## CuSn₂As₃ [Cc]
HSE06 with spin-orbit coupling results
distance between the Fermi level and the nearest Weyl or Dirac point by HSE06: 0.04 eV
separation of the Weyl points nearest the Fermi level by HSE06: 0.023 Å⁻¹
least gap on a sphere around the nearest Weyl or Dirac point by HSE06: 0.004 eV
log10 of the conduction electrons per cm³ at 300 K by HSE06: 17.7